Calculated properties

| crystal | case | theory | remark | result |
|---|---|---|---|---|
| isolated neutral Be–Ti atom pair | lowest electronic state found, relative to the separated-atom limit | scalar-relativistic PBE0 | not checked against measurements | E_int at R = 2.2 Å -0.620 eV |
| isolated neutral Cr–Cr diatomic system | lowest electronic state found, relative to the separated-atom limit | scalar-relativistic CCSD(T) | not checked against measurements | E_int at R = 1.5 Å 0.434 eV; E_int at R = 1.6 Å -0.187 eV; E_int at R = 1.8 Å -0.485 eV |
| an isolated pair of neutral C and K atoms | lowest electronic state found, relative to the separate atoms | scalar-relativistic LDA | not checked against measurements | E_int at R = 0.8 Å 70.38 eV; E_int at R = 0.9 Å 41.19 eV; E_int at R = 1 Å 24.36 eV; E_int at R = 1.1 Å 14.67 eV; E_int at R = 1.2 Å 9.045 eV; E_int at R = 1.3 Å 5.665 eV |
| an isolated pair of neutral K and Tl atoms | lowest electronic state found, relative to the separate atoms | scalar-relativistic ωB97M-V | not checked against measurements; lacks spin-orbit coupling, which matters here | E_int at R = 1 Å 179.3 eV; E_int at R = 1.1 Å 120.4 eV; E_int at R = 1.2 Å 82.22 eV; E_int at R = 1.3 Å 56.86 eV; E_int at R = 1.4 Å 39.70 eV; E_int at R = 1.5 Å 27.95 eV |
| isolated neutral Br–Ru atom pair | lowest electronic state found, relative to the separated-atom limit | scalar-relativistic Hartree-Fock | not checked against measurements | E_int at R = 1.3 Å 48.52 eV; E_int at R = 1.4 Å 31.50 eV; E_int at R = 1.5 Å 20.02 eV; E_int at R = 1.6 Å 12.43 eV; E_int at R = 1.8 Å 3.973 eV; E_int at R = 2 Å 0.204 eV |
| an isolated pair of neutral Co and Ge atoms | lowest electronic state found, relative to the separate atoms | scalar-relativistic Hartree-Fock | not checked against measurements | E_int at R = 1.2 Å 40.73 eV; E_int at R = 1.3 Å 26.64 eV; E_int at R = 1.4 Å 17.81 eV; E_int at R = 1.5 Å 12.01 eV; E_int at R = 1.6 Å 7.817 eV; E_int at R = 1.8 Å 3.022 eV |
| isolated neutral Si–Kr atom pair | lowest electronic state found, relative to the separated-atom limit | scalar-relativistic Hartree-Fock | not checked against measurements | E_int at R = 1.8 Å 5.789 eV; E_int at R = 2 Å 2.960 eV; E_int at R = 2.2 Å 1.578 eV; E_int at R = 2.4 Å 0.867 eV; E_int at R = 2.6 Å 0.484 eV; E_int at R = 2.8 Å 0.270 eV |
| isolated neutral Cr–Re atom pair | lowest electronic state found, relative to the separated-atom limit | scalar-relativistic PBE0 | not checked against measurements; lacks spin-orbit coupling, which matters here | E_int at R = 1.6 Å 2.858 eV; E_int at R = 1.8 Å 0.196 eV; E_int at R = 2 Å -0.726 eV |